HSE predicts that MgGaAlSe₂TeS (No. 1) (P1 configuration, 67% heteroatomic pairs) has a total energy minus that of the P1 configuration in which 100% of pairs are unlike of 1.451 meV per atom. optB88-vdW gives Sn₃HfSSe₇ (No. 8) (uniaxial [010] strain of +1%) an atomic volume of 26.9 A^3/atom. HSEsol gives MnHg3Se4 (P-43m) (-0.5% biaxial strain in the (111) plane) a magnetization M of 0.62 μB/atom. HSE gives Sr₃Ca₃Pb₁₀ (No. 5) a D(E) averaged from about 0.4 eV below to about 0.4 eV above EF of 0.402 states/eV per atom. r²SCAN+SOC gives TiNb₂WCo₂ (No. 107) ((001) in-plane biaxial strain of +3%) a D(E) averaged from about 0.4 eV below to about 0.4 eV above EF of 1.093 states/eV per atom. GGA-PBEsol gives half-Heusler MgCuSb (F-43m) (+3% biaxial strain in the (001) plane) a theoretical energy gap of 0.00 eV. HISS predicts that Ti₂ZnGa₃ (No. 65) has a D(E) averaged from about 0.2 eV below to about 0.2 eV above EF of 0.270 states/eV per atom. PET-OMAD-S (machine-learned potential) predicts that Zr₂TaNbGe₂ (No. 71) ((001) in-plane biaxial strain of -2.4%) has an atomic volume of 17.6 A^3/atom. GGA-PBEsol gives LiTiPtGa (No. 216) a G_Hill of 77.79 GPa, a Hill-averaged Young's modulus of 199.0 GPa, an elastic stiffness constant C11 of 201.7 GPa, an elastic stiffness constant C12 of 124.2 GPa and an elastic stiffness constant C44 of 123.7 GPa. SG4 predicts that TaV3Pd4 (P-1) (remark: doubtful: it includes the strain energy of another functional's geometry) has a ΔE vs. I4mm order of -7.030 meV per atom. DFT-LDA predicts that FeCo₃B₄ (No. 6) (uniaxial [010] strain of -2.25%) has a theoretical energy gap of 0.00 eV. rev-vdW-DF2 gives Ca5Se2I6 (C2/m) (remark: doubtful) a hole effective mass mh* harmonically averaged over directions of 1.909 m_0.